| Formula | Space group | System | Theory | Calculated lowest direct bandgap [eV] |
|---|---|---|---|---|
| MgCdZnO3 | P-3m1 | -1% uniaxial strain along [0001] | DFT-HSE06 | 2.736 |